At the HSE06 at r²SCAN's lattice level, Be on Ga's site next to Fe on Ga's site in β-Ga2O3 in C2/m (charge +1, at a 4-fold site of Ga and a 6-fold site of Ga, C1 symmetry) shows an average distance between the defect Be atom and 3 neighboring O atoms of 1.580 angstrom. At the DFT (PBEsol) level, one adsorbed Cl atom on an Ru(10-10) substrate (remark: not checked against measurements) shows an Ead, free-atom reference (negative for exothermic adsorption) of -4.232 eV.